{"formula": "low-density a-InGaZnO4 (ρ = 5.24 g/cm³)", "case": "O atom (neighbours Zn at 1.90 Å (which has 4 O), In at 2.08 Å (4 O), Zn at 2.16 Å (4 O), In at 2.23 Å (5 O); 3.98 Å from the defect) at an O vacancy (charge +2; the missing O was bonded to 3 In and 1 Zn; nearest metals In at 2.4 Å, In at 2.6 Å, Zn at 2.8 Å, In at 3.2 Å and Zn at 3.3 Å), smeared by 1 eV, energy axis anchored to the peak position measured for ZnO", "xc": "r²SCAN with a full core hole", "remark": "not checked against measurements; a learned potential made the glass; includes a lasting rearrangement of the glass", "peak cross-section of the O K-edge absorption (1st of 3 peaks) [Mb]": 0.95, "peak cross-section of the O K-edge absorption (2nd of 3 peaks) [Mb]": 0.79, "peak cross-section of the O K-edge absorption (3rd of 3 peaks) [Mb]": 0.35}
{"formula": "gas-phase dissociative ionization e⁻ + YMe2(OH) → YMe2 + OH⁺ + 2 e⁻", "xc": "r²SCAN-D4//ωB97X-D3(BJ)", "remark": "not checked against measurements", "thermochemical threshold energy at 0 K [eV]": 18.23}
{"formula": "gaseous BH3(thf)", "case": "name: trihydrido(tetrahydrofuran)boron", "xc": "CCSD(T)//ωB97X-D3(BJ)", "remark": "not checked against measurements", "vertical ionization energy [eV]": 10.39, "adiabatic ionization energy [eV]": 8.69}
{"formula": "a-In-Zn-O (cation ratio In:Zn = 5:1)", "case": "O atom (of a hydroxyl; neighbours In at 2.17 Å (which has 6 O), In at 2.17 Å (5 O), In at 2.18 Å (5 O); H at 1.048 Å; 1.05 Å from the defect) at interstitial H (charge -1; as a hydroxyl; nearest metals In at 2.7 Å, In at 2.8 Å, In at 2.8 Å, In at 2.8 Å and In at 2.9 Å)", "xc": "LAK on r²SCAN geometries", "remark": "such values missed their lab check; a learned potential made the glass; metals trap two of the electrons, and in HSE06 such forms are almost never as stable as charge +1; includes a lasting rearrangement of the glass", "quadrupole coupling C_Q of ¹⁷O [MHz]": -2.22, "field-gradient asymmetry η": 0.39}
{"formula": "low-cristobalite SiO2(101) (NH2 coverage: 4.9 nm⁻²)", "case": "band of the antisymmetric deformation of CH3 bonded to N (mixed with the antisymmetric deformation of CH3 bonded to C; 6 modes per cell) at the reacting site after the step N-H* + Hf(NEtMe)4 → N-Hf(NEtMe)3* + HNEtMe, computational cell 1.6 nm² in area", "xc": "rev-vdW-DF2", "remark": "not checked against measurements; one of several forms of this termination; the product may have lower forms", "infrared intensity (per cell, field normal to the surface) [km/mol]": 7.0}
{"formula": "purple plague", "sg": "Fm-3m", "case": "cleavage on the (100) plane, fluorite-type structure, with a stepped cut in a cell of 4.25 × 8.49 Å", "xc": "RPBE on rescaled r²SCAN geometries", "remark": "not checked against measurements", "relaxed work of separation (both faces together, for the lowest structure found in r2SCAN) [J/m²]": 2.36}
{"formula": "α-aluminum oxide", "case": "zirconium dopant on an aluminum site paired with an interstitial hydrogen atom (Zr_Al–H_i), charge state -1, C3 symmetry", "xc": "HSE06 at r²SCAN's lattice", "bond length H-Al (at the defect) [Å]": 1.688}
{"formula": "silicon", "case": "substitutional magnesium (Mg_Si), q = -2", "xc": "DFT (r2SCAN)", "distance from Mg to Si (the 4 nearest Si) [Å]": 2.50, "stretching force constant between Mg and Si (the 4 nearest Si) [eV/Å²]": 6.1}
{"formula": "gas-phase reaction ZnMe(CF3) → Zn(CF3) + Me", "xc": "PBE0-D3(BJ)", "Zn-C distance to the leaving ligand in the reactant [Å]": 1.913, "total Wiberg-Mayer bond order to the leaving ligand": 0.59, "relaxed force constant of the bond that breaks [N/m]": 240, "Bader charge on the leaving ligand in the reactant [e]": -0.35, "electronic dissociation energy to unrelaxed fragments [kJ/mol]": 351}
{"formula": "beta-silicon nitride", "sg": "P63/m", "case": "sulfur dopant on a nitrogen site (S_N), N sublattice position coordinated by 3 Si atoms, mean separation 1.74 Å, total spin magnetization 1 μB (charge state -2), 0 μB (charge state -3), metastable state of the -3 defect", "xc": "DD-r²SCAN", "remark": "it has rearranged away from the named sites; one charge is never the lowest (negative U); such barriers missed their lab check, and real ones can be far lower", "classical capture barrier from the configuration-coordinate curves (electron capture at charge -2) [eV]": 0.17, "Marcus capture barrier (electron capture at charge -2) [eV]": 0.09}
{"formula": "an extra Sb atom in hydrogenated amorphous silicon carbonitride (SiCN:H) with 39% H", "case": "mean over cells' lowest sites", "xc": "DFT (r2SCAN)", "remark": "not checked against measurements; the glass is a bond-switching model", "transition level above valence band (+1/0) [eV]": 1.04, "transition level above valence band (0/-1) [eV]": 2.15}
{"formula": "a 4-atom Mo cluster on W(110)", "case": "lowest form found, unreacted with the surface", "xc": "r²SCAN+rVV10", "remark": "this method missed its lab check", "binding energy per atom against isolated adatoms (positive if bound) [eV]": 0.28, "energy to detach one atom as an isolated adatom [eV]": 0.67, "energy per atom relative to the bulk metal [eV]": 0.47, "binding energy per atom against free atoms (positive if bound) [eV]": 5.52, "energy to split into adsorbed clusters of 2 and 2 atoms [eV]": 0.82}
{"formula": "the gas-phase protolysis MoF6 + CH3OH → Mo(CH3O)F5 + HF", "xc": "transition-state theory with Eckart tunneling on CCSD(T)//ωB97X-D3(BJ)", "remark": "the same calculation in ωB97M-V missed its lab check on rates; its basis overbinds saddles with such heavy atoms, so the barrier is probably too low", "log10 of the rate constant in cm³ molecule⁻¹ s⁻¹ (100 °C, high-pressure limit)": -19.9, "log10 of the rate constant in cm³ molecule⁻¹ s⁻¹ (200 °C, high-pressure limit)": -18.7, "log10 of the rate constant in cm³ molecule⁻¹ s⁻¹ (300 °C, high-pressure limit)": -17.9, "log10 of the rate constant in cm³ molecule⁻¹ s⁻¹ (400 °C, high-pressure limit)": -17.3}
{"formula": "polar orthorhombic (Pca21) HfO2 with Eu on 6.25% of the cation sites and compensating vacancies on 1.56% of the O sites", "case": "stress-free, Hf30Eu2O63 SQS supercell, one configuration", "xc": "r²SCAN+rVV10", "density [g/cm³]": 10.299, "effective polar phonon frequency [cm-1]": 302}
{"formula": "Al5W", "sg": "P6322", "case": "antisite disorder, long-range atomic order -0.01, ordered limit 1, random limit 0", "xc": "DFT-PBEsol", "remark": "a cell changed shape, which a film might not allow", "typical distance from W to the nearest W [Å]": 2.75, "typical distance from W to the nearest Al [Å]": 2.70, "typical distance from Al to the nearest Al [Å]": 2.71}
{"formula": "Σ5 (310)[001] symmetric tilt grain boundary in bcc Mo", "case": "loading along the GB normal at 0 K, no Poisson relaxation, 52-site bicrystal cell, narrowest dimension 5.2 Å, GB separation 13 Å, cutoff 450 eV, strain from clean bicrystal length L_0, σ > 0 in tension", "xc": "DFT (r2SCAN)", "remark": "not fully relaxed", "normal stress (at 12% strain) [GPa]": 17.0}